Computed values

According to DFT (r2SCAN), MgZnSi$_{2}$P$_{4}$ (space group I$\bar{4}$, tetragonal) has a valence-band separation E$_{v1}$ − E$_{v2}$ of 0.10 eV.
At the r²SCAN+rVV10 level, KAgTeBr$_{6}$ (space group P312, trigonal) shows a valence-band separation E$_{v1}$ − E$_{v2}$ of 0.00 eV.
According to DFT (r2SCAN), tetragonal RbK2PdF5 (space group P4/mbm, #127) has a valence-band separation E$_{v1}$ − E$_{v2}$ of 0.00 eV.
At the DFT (r2SCAN) level, KMgP$_{3}$O$_{9}$ (space group R3, rhombohedral) shows a valence-band separation E$_{v1}$ − E$_{v2}$ of 0.00 eV.